Formula	Symmetry	Case	expt.	Functional	Remark	Result
lead cadmium tin selenide Pb$_{4}$Cd$_{3}$SnSe$_{8}$	Pm	neutral Li interstitial (Li$_{i}$), 32-atom supercell, referenced to the pure elements	-	DFT (LDA)	doubtful: it includes the strain energy of another functional's geometry	defect formation enthalpy ΔH$_{f}$ -0.92 eV
scandium copper silicide Sc$_{3}$Cu$_{4}$Si$_{2}$	P$\bar{6}$2m	(10$\bar{1}$0)-oriented surface, 21.9-Å-thick slab	-	DFT (r2SCAN)	-	near-Fermi-level density of states (DOS, window half-width ≈ 0.2 eV) 0.486 states/eV per atom
CuInSiO$_{4}$	Imma	Bi substitutional on Si (Bi$_{Si}$), site fraction 1/6	-	HSEsol	-	computed largest energy gap near the Fermi level 1.034 eV; computed E$_{gap}$ (HOMO-LUMO) 0.511 eV; net μ$_{spin}$ per cell 1 Bohr magnetons; max. atomic spin moment m$_{s}$ 0.417 Bohr magnetons
AuAg3	Cmcm	-	-	DFT-PBEsol	-	volume 16.8 Å3/atom
Ba$_{2}$ZnNSb	P2$_{1}$/m	-	-	hybrid DFT (HSE06)	-	formation energy -0.81 eV/atom
CoTe	P4/nmm	sheet, 2 layers	-	r2SCAN+rVV10	-	E$_{vac}$ − E$_{F}$ 4.24 eV
rhodium aluminum chloride RhAlCl$_{6}$	-	Ni substitutional on Rh (Ni$_{Rh}$) in a sheet, site fraction 1/4	-	hybrid DFT (HSE06)	-	IP 7.87 eV
ordered LaHf$_{0.5}$Zr$_{0.5}$Pt	Ibam	-	-	PET-MAD-S 1.6 (machine-learned potential)	-	formation energy -0.91 eV/atom
(010) SrBiO$_{2}$Br surface	P2$_{1}$/m	4.2-Å-thick slab	-	DFT-PBEsol	-	electron affinity (EA) 2.81 eV
Mo-Cu-Al compound MoCuAl$_{10}$	P$\bar{1}$	neutral Al-site vacancy (V$_{Al}$) (next to 10 Al, 1 Cu and 1 Mo), 36-atom supercell, referenced to the pure elements	-	PET-MAD-S 1.6 (machine-learned potential)	-	defect formation enthalpy ΔH$_{f}$ 0.69 eV
Co-Cu-Al compound CoCu$_{3}$Al$_{6}$	P3m1	(11$\bar{2}$0)-oriented surface, 8.1-Å-thick slab	-	DFT (r2SCAN)	-	average nearest-neighbor distance ⟨d$_{NN}$⟩ 2.410 Å; distance between the top and bottom atomic planes of the slab 6.395 Å; minimum distance between any two atoms 2.320 Å
Mg-Cu-Al compound MgCu$_{6}$Al	P$\bar{6}$m2	-	-	DFT (r2SCAN)	-	cell length a 5.203 Å; unit-cell parameter c 4.245 Å
Ca2YAu3	Cmmm	-	-	PET-OMAD-S (machine-learned potential)	-	shear modulus (VRH average) 27.67 GPa; Hill-averaged Young's modulus 72.38 GPa; Hill-averaged Poisson ratio 0.308; longitudinal acoustic velocity (polycrystalline average) 3.272 km/s; transverse sound velocity v$_{t}$ of the polycrystalline aggregate 1.724 km/s; Debye temperature from elastic constants 203.0 K
LiAg$_{3}$Cu$_{2}$P$_{2}$S$_{8}$	C2	-	-	hybrid DFT (HSE06)	-	formation energy -0.44 eV/atom
ScHfZn2	-	(110) film, about 9 Å thick, with Ag for the outermost Hf	-	optB88-vdW	-	E$_{vac}$ − E$_{F}$ 4.02 eV
Ir-Ni-Sn compound IrNiSn$_{4}$	P4/mmm	(101)-oriented surface, 7.2-Å-thick slab	-	hybrid DFT (HSE06)	-	E$_{vac}$ − E$_{F}$ 4.28 eV
Fe-Co-Ni compound FeCo$_{7}$Ni$_{2}$	P$\bar{1}$	Ru substitutional on Co (Ru$_{Co}$) (next to 9 Co, 1 Fe and 2 Ni), site fraction 1/21	-	DFT (r2SCAN)	-	cell length a 4.316 Å; b-axis length 4.334 Å; unit-cell parameter c 6.574 Å; avg. dopant–NN distance (12 neighbors) 2.538 Å; change in average atomic volume 1.396 %
Au₄CeZn₂(100) surface	I4/mmm	slab thickness = 3.5 Å	-	hybrid DFT (HSE06)	-	near-Fermi-level density of states (DOS, window half-width ≈ 0.2 eV) 0.265 states/eV per atom; electron spin polarization in an energy window around E$_{F}$ 9.01 %; max. atomic spin moment m$_{s}$ 1.039 Bohr magnetons
ordered Cd$_{0.875}$Zn$_{0.125}$Se$_{0.125}$Te$_{0.875}$	Cm	S substitutional on Te (S$_{Te}$) (site 3 of 7), site fraction 1/21	-	DFT (r2SCAN)	-	substitution energy E$_{sub}$ -0.41 eV
Mo2IrRh	Pmm2	-	-	hybrid DFT (HSE06)	-	near-Fermi-level density of states (DOS, window half-width ≈ 0.4 eV) 0.612 states/eV per atom
iridium tin selenide IrSnSe	P2$_{1}$/c	(100)-oriented surface, 11.8-Å-thick slab	-	DFT (r2SCAN)	-	average nearest-neighbor distance ⟨d$_{NN}$⟩ 2.496 Å; distance between the top and bottom atomic planes of the slab 9.713 Å; minimum distance between any two atoms 2.409 Å
barium rhenium fluoride BaReF$_{6}$	R$\bar{3}$m	Bi substitutional on Re (Bi$_{Re}$), site fraction 1/8	-	DFT-PBEsol	-	net μ$_{spin}$ per cell 20 Bohr magnetons; max. atomic spin moment m$_{s}$ 1.636 Bohr magnetons
chalcopyrite CuGaTe$_{2}$	I$\bar{4}$2d	-	band gap 1.23 eV (chalcopyrite)	hybrid DFT (HSE06)	-	computed largest energy gap near the Fermi level 1.324 eV; computed E$_{gap}$ (HOMO-LUMO) 1.324 eV
stannite Cu$_{2}$HgGeS$_{4}$	I$\bar{4}$2m	vanadium substitutional on Hg, site fraction 1/5	-	DFT (r2SCAN)	doubtful: the run may have ended in a false, metastable or unconverged electronic or spin state	net μ$_{spin}$ per cell 2.926 Bohr magnetons; max. atomic spin moment m$_{s}$ 2.336 Bohr magnetons